Simulation summary

SrCuN in P4/mmm by HSE06 → calculated bandgap 0.00 eV
Sc2ON2H2 in P-3m1 by GW (G₀W₀@r²SCAN) → calculated bandgap 4.77 eV
Li8Zn4GaGe2VS16 in I-4 by HSE06 → calculated bandgap 2.30 eV
Eu2MoO6 in C2/c by HSE06 → calculated bandgap 2.10 eV
LiInF4 in Pbcn by HSE06 → calculated bandgap 6.65 eV
BaAg2SiSe4 in I222 by HSE06 → calculated bandgap 1.22 eV; vs measured: BaAg2SiSe4 (tetragonal, I-42m): band gap = 1.83 eV
AgNiF3 in Pnma by r2SCAN → calculated bandgap 2.10 eV
scheelite-type BiAsO4 by G0W0 with spin-orbit coupling → calculated bandgap 4.37 eV
PdHf8Ti15O48 in Cm by HSE06 → calculated bandgap 3.38 eV
K27Li5Si32 in P1 by HSE06 → calculated bandgap 2.22 eV
SnGe2O6 in P42/mnm by DD-r²SCANH with spin-orbit coupling → calculated bandgap 4.38 eV
EuMg3(BF4)8 in C2/m by HSE06 → calculated bandgap 4.40 eV